DFT results

Crystal; Case; Theory; Remark; Eb,rev referenced to the adsorbed products [eV]
Si(110) with H termination away from the reaction site; "reaction SiH3* + H* → SiH2* + H2(g) (elimination from an adsorbed fragment; the group's H leaves with the other site's H) at two bonded surface atoms (Si-SiH3 and Si-H), lateral cell area of 1.25 nm²"; rev-vdW-DF2//r2SCAN+rVV10; "not checked against measurements; the path's product lies well above the lowest"; 0.23